DFT results

Within hybrid DFT (HSE06), AgCuCdSiSe4 in I-4 is found to have a conduction-band effective mass of 0.14 m_e.

Within rVV10, C28H32CdO9 in C2 (pressurized to 3 GPa) is found to have a conduction-band effective mass of 2.65 m_e.

Within WC, Ba2AuP in R3m is found to have a conduction-band effective mass of 0.42 m_e.

KHF2 in P6_3/mmc was studied in TASK, where its conduction-band effective mass equals 0.72 m_e.